Computed values

r²SCAN gives the (110) surface of ZrIr2 [Fd-3m] (ending in half a plane of Ir over ZrIr) a work function φ of 4.55 eV.
HSE gives magnesium at a substitutional site next to the hydrogen interstitial in cubic diamond (carbon) an E_bind for (Mg_C–H_i)^{+1} formed from Mg_C^{0} + H_i^{+1} (> 0 is attractive) of 3.26 eV, an E_bind for (Mg_C–H_i)^{0} formed from Mg_C^{0} + H_i^{0} (> 0 is attractive) of 3.61 eV and an E_bind for (Mg_C–H_i)^{-1} formed from Mg_C^{-1} + H_i^{0} (> 0 is attractive) of 3.70 eV.
r²SCAN+U gives the (112) surface of BaMgCoF6 [C2/c] (ending in 4 F over MgCo, from the bulk band edges) a conduction band minimum below the vacuum level of 2.33 eV.
r²SCAN with HSE06 band edges predicts that an antimony vacancy defect in Ir1 S1 Sb1 [Pbca] (remark: further charges may be stable) has an unpaired electron number in the q = +2 state of 1, an unpaired electron number in the q = +1 state of 2, an unpaired electron number in the q = 0 state of 1 and an unpaired electron number in the q = -1 state of 0.00.
r²SCAN+U predicts that the Ruddlesden–Popper Sr2FeO3F(001) surface (F termination above Sr) has a surface formation energy of 0.55 J m⁻².
r²SCAN predicts that the (110) surface of Ni2ZnGe [Fm-3m] (ending in Ni2ZnGe over Ni2ZnGe) has a vertical relaxation of surface nickel (negative towards the centre of the slab) of -0.12 Å, a vertical relaxation of surface zinc (negative towards the centre of the slab) of 0.19 Å and a vertical relaxation of surface germanium (negative towards the centre of the slab) of 0.09 Å.
r²SCAN gives the tetragonal double perovskite Sr2CdWO6(112) surface (2 O termination above O, from the bulk band edges) an ionization potential of 6.42 eV.
r²SCAN with HSE06 band edges predicts that iron at the tantalum position in O25 Ta9 V1 [I-4] (site 8g at 0.12 0.68 1.0) (remark: further charges may be stable) has a ZPL (e⁻ capture at q = -1) of 2.49 eV, a lattice relaxation energy for electron capture by the -1 charge state of 1.16 eV, a mean phonon energy of the q → q − 1 electron-capture transition with q = -1 of 95 meV, a lower bound on the Huang–Rhys factor S for electron capture in charge state -1 of 12.2, a classical NMP barrier (e⁻ capture, initial charge state -1) of 0.38 eV and an emission peak energy for radiative electron capture in charge state -1 of 1.33 eV.